Computed values

- intermediate in the aqueous cleavage of the Si-O bond of SiH2(SiH3)-OH (a cluster model of silicon) by F⁻, 3 further explicit waters, etchant at 1 mol/L, associative path; at this point: adduct: B3LYP-D4/C-PCM Si–O distance to the leaving group 1.808 angstrom, new Si–F bond length 1.867 angstrom, ∠(new bond, bond to LG) 175 deg
- gas-phase reaction ReO3Me → ReO2Me + O: ωB97M(2)//PBE0-D3(BJ) (remark: not checked against measurements; a ground state's spin is unsure) bond dissociation enthalpy at 298 K 640.1 kJ/mol
- Sn on In's site near the interface of amorphous HfO2 on amorphous In2O3, 6.6 Å into the amorphous In2O3 from interface 1: TASK (remark: one site in one model; shallow levels aren't counted) stable charge q between the valence and conduction band edges of a-In2O3 1 e
- the reaction MoO* → Mo* + O* on Mo(110): rev-vdW-DF2 (remark: this method puts whole depositions too far uphill) ΔEr (each adsorbed species calculated separately) -0.46 eV
- NH2/NH3-terminated AlN(0001), with NH2 on 3/4 and NH3 on 1/4 of the topmost Al atoms, reaction N-H* + MoF6 → N-MoF5* + HF, at a gas pressure of 10 Pa, in a 1.00 nm² simulation cell: transition-state theory on optB88-vdW//r2SCAN+rVV10 (remark: r2SCAN+rVV10 missed its lab check on sticking probabilities; a lower path may exist; a proton moves first, over the path's highest saddle; other bonds change too; the polar slab has an unscreened field) log10 of the reverse rate constant in s⁻¹ at 250 °C 4.5, log10 γ (γ = reaction probability per collision) at 250 °C -5.9
- otherwise clean Si0.5Ge0.5(001)-2×1, strained to the lattice of Si (−2.0%), reaction Cl* + H* → HCl(g) (recombinative desorption) at the two atoms of one dimer (Ge-Cl and Ge-H), 2.36 nm² cell: r2SCAN+rVV10 (remark: not checked against measurements; one random arrangement of the alloy; the reference surface relaxed to a lower form) E_rxn to fully separated products 1.87 eV, reaction energy to the adsorbed products, before desorption 1.64 eV, E_des (product) 0.23 eV
- the aqueous cleavage of the Ti-O bond of Ti(OH)3-OTi(OH)3 (a cluster model of TiO2) by two HF, 3 further explicit waters, etchant at 1 mol/L, its parts already together, a path on which the metal first binds the new group: ωB97M-V/C-PCM//B3LYP-D4 (remark: this method missed its lab check; the metal has fewer neighbors than in many solids, so may react far more easily than its film; the metal may hold too few waters; ωB97M-V's barriers on metals are below measured ones; forms with a further bridge, which can be much lower, were left out) overall free-energy barrier ΔG‡ (25 °C, largest climb from the reactants or any earlier minimum) 62.4 kJ/mol, log10 k (Eyring, per bond, k in s⁻¹, 25 °C, 1 M preassociated etchant) 1.9
- hydroxylated (1-102) surface of α-Al2O3 at OH coverages of 4.1 nm⁻² (terminal) and 4.1 nm⁻² (bridging), band of the O-H stretch of hydrogen-bonded OH bonded to three Al (5 modes per cell), 1.2 nm² surface cell: r2SCAN+rVV10 (remark: such values missed their lab check in r2SCAN+rVV10) ω_harm (lowest mode of the band) 2855 cm^-1, harmonic frequency ω of the band's highest-frequency mode 2866 cm^-1
- free-standing slab model of the anatase (I41/amd) TiO2 (101) surface containing 4 cation layers, 2×1 cell of area 39 Å², 2 O added to each side in a peroxo configuration: one-shot HSE06 on r2SCAN+rVV10 orbitals and geometries (remark: not checked against measurements; the k-mesh can miss a band edge) ionisation energy (mean of both faces) 8.11 eV
- amorphous indium gallium zinc oxide with an atomic ratio of In:Ga:Zn = 2:2:1, Ga atom (bonded to 4 O; 2.85 Å from the defect) at interstitial H (charge +1; as a hydroxyl; nearest metals Ga at 2.3 Å, Zn at 2.6 Å, Ga at 2.9 Å, In at 3.1 Å and Ga at 3.2 Å): r²SCAN (remark: not checked against measurements; a learned potential made the glass; includes a lasting rearrangement of the glass; without the cell's charged background, about 0.2 eV higher per unit of positive charge; with the core hole its sign may differ) initial-state Ga 1s core-level binding energy shift relative to the Ga average in the defect-free film 0.08 eV, Ga 1s binding energy shift without final-state effects, relative to the same atom in the absence of the defect 0.05 eV
- amorphous In2O3, In atom (neighbours O at 2.06, 2.08, 2.11 and 2.16 Å; nearest metal In at 3.32 Å; 4.98 Å from the defect) at an O vacancy (charge +1; the missing O was bonded to 4 In; nearest metals In at 2.0 Å, In at 2.2 Å, In at 2.3 Å, In at 2.7 Å and In at 3.4 Å): HSE06 on r2SCAN geometries (remark: not checked against measurements; a learned potential made the glass; it may ionize in a larger cell; this method's Ga and In couplings were 30 to 70% too small in two measured radicals; the isotropic part lacks core polarization; this form is never the stable one in HSE06) Fermi contact term for ¹¹⁵In 141 MHz, ¹¹⁵In hyperfine interaction along the principal axis of weakest coupling 138 MHz, A_mid(¹¹⁵In) (hyperfine principal value of intermediate magnitude) 139 MHz, ¹¹⁵In hyperfine coupling tensor principal component (largest in magnitude) 146 MHz
- dissociation step COOH(a) → CO(a) + OH(a) on the Si-terminated C49-TiSi2(021) slab (bulk cell with a < c < b): rev-vdW-DF2 (remark: not checked against measurements) ΔEr (each adsorbed species calculated separately) -0.77 eV